DFT results

At the DD-PBE0 on HSE06 geometries level, a fluorine substitutional on oxygen paired with a gallium substitutional on tin (F(O)–Ga(Sn)) in rutile SnO2 [P4_2/mnm] (charge +1, spin 1/2, about Cs symmetry, nucleus: Sn with 6 O at 2.01 to 2.20 Å, 2.2 Å from the atom with the most spin) (remark: the isotropic part lacks core polarization) shows an isotropic ¹¹⁹Sn hyperfine coupling constant A_iso of 101 MHz and a ¹¹⁹Sn dipolar hyperfine coupling T (A∥ = a_iso + 2T) of 4.74 MHz.